| Compound | System | Functional | Remark | Result |
|---|---|---|---|---|
| amorphous In-Ga-Zn oxide (In:Ga:Zn = 3:2:1) | In atom (neighbours O at 2.09, 2.12, 2.21, 2.33 and 2.45 Å; H at 1.85 Å; nearest metal Zn at 3.10 Å; 1.85 Å from the defect) at interstitial H (charge -1; as H on metal; nearest metals In at 1.9 Å, In at 1.9 Å, Zn at 2.3 Å, In at 2.7 Å and Ga at 3.3 Å) | r²SCAN ΔSCF | not checked against measurements; a learned potential made the glass; usually not the lowest form at this charge; without the cell's charged background, about 0.2 eV higher per unit of positive charge | In 3d BE shift vs. mean In BE of the defect-free film 0.33 eV |
| In-Ga-Zn oxide (amorphous, 4:1:1 metal atomic ratio) | In atom (neighbours O at 2.10, 2.14, 2.32, 2.33 and 2.44 Å; H at 1.85 Å; nearest metal In at 3.15 Å; 1.85 Å from the defect) at an O vacancy holding one H (charge +1; as H on metal; the missing O was bonded to 3 In; nearest metals In at 2.1 Å, In at 2.3 Å, In at 2.5 Å, In at 3.1 Å and In at 3.2 Å) | r²SCAN ΔSCF | not checked against measurements; a learned potential made the glass; without the cell's charged background, about 0.2 eV higher per unit of positive charge | In 3d BE shift vs. mean In BE of the defect-free film 0.33 eV |
| bilayer of a-SiO2 on top of a-InGaZnO4 | In atom (bonded to 4 O at 1.99 to 2.42 Å and 1 N at 2.17 Å; bonded to the added N; 0.5 Å into the amorphous SiO2 from the interface) at an O vacancy with added N (charge -1; at the interface) in a stack | HSE06 ΔSCF | atoms' shifts narrowly missed their lab check; one small model of the interface; includes a wider rearrangement of the stack; includes this model's interface dipole | In 3d XPS peak shift toward higher binding energy from the average position inside the amorphous InGaZnO4 before the defect is introduced 0.29 eV |
| non-crystalline In-Zn oxide of metal composition In:Zn = 5:1 | In atom (with a share of the trapped electrons; neighbours O at 2.15, 2.19, 2.25, 2.29 and 2.37 Å; nearest metal Zn at 2.88 Å; 2.88 Å from the defect) at interstitial H (charge -1; as a hydroxyl; nearest metals Zn at 2.5 Å, In at 2.7 Å, In at 2.9 Å, In at 2.9 Å and In at 3.1 Å) | LAK ΔSCF on r²SCAN geometries | not checked against measurements; a learned potential made the glass; it may ionize in a larger cell; metals trap two of the electrons, and in HSE06 such forms are almost never as stable as charge +1; includes a lasting rearrangement of the glass; without the cell's charged background, about 0.2 eV higher per unit of positive charge | In 3d BE shift vs. mean In BE of the defect-free film -0.67 eV |
| amorphous Al2O3 on amorphous InGaZnO4 | In atom (bonded to 4 O at 2.08 to 2.29 Å and 1 In at 3.00 Å; 2.0 Å from the defect's centre; 6.0 Å into the amorphous InGaZnO4 from the other interface) at an O vacancy (charge 0; 6.4 Å into the amorphous InGaZnO4 from the interface) in a stack | r²SCAN ΔSCF on HSE06 geometries | atoms' shifts narrowly missed their lab check; one small model of the interface | In 3d BE shift vs. the same atom without the defect -0.34 eV |
| low-density non-crystalline InGaZnO4 (mass density 5.53 g/cm³) | metal with a share of the trapped electrons at an O vacancy holding one H (charge -1; with two electrons trapped on metals) | LAK ΔSCF on r²SCAN geometries | not checked against measurements; a learned potential made the glass; without the cell's charged background, about 0.2 eV higher per unit of positive charge; some sites may ionize in a larger cell; some sites aren't minima in HSE06; some sites include a lasting rearrangement of the glass; most sites are probably less stable than at charge +1 | average In 3d binding energy shift for 32 sites occupied by In, with respect to the In average in the defect-free film -0.39 eV; In 3d XPS binding-energy shift from the element's average in the defect-free film (lowest of 32 sites occupied by In) -1.24 eV; ΔBE(In 3d) relative to the In mean in the defect-free film (max of 32 In sites) 0.07 eV; average In 3d chemical shift for indium bonded to 3 O (12 sites, relative to the mean indium binding energy in the defect-free film) -0.36 eV; average In 3d chemical shift for indium bonded to 4 O (13 sites, relative to the mean indium binding energy in the defect-free film) -0.45 eV; ΔEB(In 3d) averaged over the 3 sites with a first coordination shell of 4 O and 1 H, measured from the mean In value in the film without defects -0.51 eV |
| amorphous In-Zn oxide (In:Zn = 2:1) | In atom (with a share of the trapped electrons; neighbours O at 2.12, 2.14, 2.21, 2.21 and 2.38 Å; nearest metal In at 2.81 Å; 4.39 Å from the defect) at interstitial H (charge -1; as a hydroxyl; nearest metals In at 2.4 Å, In at 2.5 Å, In at 2.6 Å, Zn at 2.6 Å and In at 2.9 Å) | LAK ΔSCF on r²SCAN geometries | not checked against measurements; a learned potential made the glass; the structure isn't a minimum in HSE06; it may ionize in a larger cell; metals trap two of the electrons, and in HSE06 such forms are almost never as stable as charge +1; includes a lasting rearrangement of the glass; without the cell's charged background, about 0.2 eV higher per unit of positive charge | In 3d BE shift vs. mean In BE of the defect-free film -0.67 eV |
| In-Ga-Zn oxide (amorphous, 2:3:1 metal atomic ratio) | In atom (neighbours O at 2.12, 2.12, 2.18, 2.19, 2.22 and 2.23 Å; nearest metal Ga at 3.14 Å; 2.6 Å from the defect) at interstitial H (charge +1; as a hydroxyl; nearest metals Ga at 2.5 Å, In at 2.6 Å, In at 2.8 Å, In at 2.8 Å and In at 3.1 Å) | LAK ΔSCF on r²SCAN geometries | not checked against measurements; a learned potential made the glass; without the cell's charged background, about 0.2 eV higher per unit of positive charge | In 3d BE shift vs. mean In BE of the defect-free film 0.12 eV |
| non-crystalline In-Ga oxide of metal composition In:Ga = 1:2 | In atom (with a share of the trapped electrons; neighbours O at 2.09, 2.14 and 2.22 Å; nearest metal In at 2.83 Å; 1.82 Å from the defect) at an O vacancy holding one H (charge -1; as H on metal; the missing O was bonded to 2 In and 2 Ga; nearest metals In at 1.8 Å, Ga at 2.0 Å, In at 2.1 Å, Ga at 2.5 Å and Ga at 3.7 Å) | r²SCAN ΔSCF | not checked against measurements; a learned potential made the glass; metals trap two of the electrons, and in HSE06 such forms are almost never as stable as charge +1; without the cell's charged background, about 0.2 eV higher per unit of positive charge | In 3d BE shift vs. mean In BE of the defect-free film -0.64 eV |
| amorphous In-Ga-Zn oxide (In:Ga:Zn = 5:1:6) | In atom (with a share of the trapped electrons; neighbours O at 2.14, 2.19, 2.23 and 2.35 Å; nearest metal Zn at 2.53 Å; 2.51 Å from the defect) at interstitial H (charge -1; as a hydroxyl; nearest metals Zn at 2.3 Å, Zn at 2.4 Å, Zn at 2.5 Å, In at 2.5 Å and Zn at 2.8 Å) | HSE06 ΔSCF on r²SCAN geometries | not checked against measurements; a learned potential made the glass; it may ionize in a larger cell; metals trap two of the electrons, and in HSE06 such forms are almost never as stable as charge +1; without the cell's charged background, about 0.2 eV higher per unit of positive charge | In 3d BE shift vs. mean In BE of the defect-free film -0.46 eV |